First-principles data

- bare a-InGaZnO4 surface, surface Ga atom (bonded to H and 3 O; 1.8 Å below the adsorbate-free surface's top heavy atom) beside reacted SiH4 (split into SiH3 (on O) and H (on Ga)), coverage 0.86 per nm²: r2SCAN+rVV10 (remark: one small patch, and a learned potential made the glass; other products may be lower) bond length Ga-H 1.53 Å, shortest bond length Ga-O 1.85 Å, longest bond length Ga-O 1.90 Å
- amorphous SiO2 of low density, one NH3 molecule, at one cell's bottleneck, centred 2.79 Å from the nearest atom of the undisturbed glass, closest contact H to O 2.28 Å: transition-state theory on r2SCAN+rVV10 (remark: not checked against measurements; the glass is a bond-switching model; what the saddle joins is unconfirmed; the top is approximate, as no saddle converged; uncertain by an order of magnitude or more; a real film may be far more permeable) log10 of the permeability in mol/(m s Pa) (that cell's, dilute gas, 200 °C) -12.8, log10 of the permeability in mol/(m s Pa) (that cell's, dilute gas, 400 °C) -13.2, log10 of the permeability in mol/(m s Pa) (that cell's, dilute gas, 900 °C) -13.4
- gaseous TeCl(NMe2), name: chloro(dimethylamido)tellurium: binary-encounter-Bethe (BEB) theory on Hartree-Fock orbitals with an ωB97M-V threshold (remark: not checked against measurements) total electron-impact ionization cross section at 70 eV 15.5 Å², total electron-impact ionization cross section at 100 eV 14.8 Å², total electron-impact ionization cross section at 200 eV 11.4 Å², total electron-impact ionization cross section at 500 eV 6.53 Å², total electron-impact ionization cross section at 1000 eV 3.92 Å²
- reaction Ta((CH3)3CN)(N(CH3)2)N* → Ta((CH3)3CN)(N(CH3)2)* + N* on N-terminated ε-TaN(10-11): harmonic transition-state theory on RPBE//rev-vdW-DF2 log10 of the forward rate constant in s⁻¹ (200 °C) 2.6, log10 of the forward rate constant in s⁻¹ (300 °C) 4.4, log10 of the forward rate constant in s⁻¹ (400 °C) 5.7, log10 of the backward rate constant in s⁻¹ (300 °C, per site at unit coverages) 9.7
- CCHCO on the (110) surface of molybdenum: rev-vdW-DF2 net Bader charge on the adsorbate -1.86 e, work function change on adsorption (one adsorbate per 1.12 nm²) 0.01 eV, highest harmonic wavenumber of the adsorbate 3002 cm-1
- the Σ7 (321)[-111] symmetric tilt grain boundary in CsCl-type NiAl: r2SCAN (remark: not checked against measurements) grain boundary energy 1.101 J/m², excess volume per area 0.23 Å
- O-site vacancy at the (010)-plane 180° domain wall in Pca2₁ orthorhombic HfO2, with the tetragonal pattern reversed and the polar layers in register, which is locally Pbca, charge +2, defect at (0.25, 0.25, 0.25) of the non-polar parent's cell, 4-fold O site, one defect per 53 Å² of wall, wall moving with oxygen crossing the cation plane: LDA on r2SCAN+rVV10 geometries (remark: not checked against measurements; uncorrected for its images' field, which can attract the wall) barrier for the wall to step through the defect (easier direction) 1.215 eV, barrier for the wall to step through the defect (harder direction) 1.275 eV, highest overall climb for the wall to pass the defect (easier direction) 1.339 eV, highest overall climb for the wall to pass the defect (harder direction) 1.340 eV
- Cu2O(100) surface bearing 5.6 bridging OH groups per nm², representing the native oxide of copper, reaction Mo(MeCp)(CO)2(NO) → Mo(MeCp)(CO)(NO)* + CO (Mo(MeCp)(CO)2(NO) = dicarbonyl(methylcyclopentadienyl)(nitrosyl)molybdenum), 1.43 nm² cell, gas at 10 Pa: transition-state theory on r2SCAN+rVV10 (remark: this method missed its lab check on sticking probabilities; with estimated vibrations) log10 of the net rate per site in s⁻¹, ignoring competing reactions (150 °C) -8.1, log10 of the net rate per site in s⁻¹, ignoring competing reactions (250 °C) -7.0, log10 of the net rate per site in s⁻¹, ignoring competing reactions (350 °C) -6.1, log10 of the net rate per site in s⁻¹, ignoring competing reactions (450 °C) -5.5